GGA-PBEsol gives YPtPb (F-43m) a cell volume per atom of 24.6 Å^3/atom.
HSE06 predicts that orthorhombic Y₃AlO₆ (Cmc2₁) has a calculated minimum direct band gap of 6.22 eV and a bandgap calculated with spin–orbit coupling (SOC) of 6.07 eV.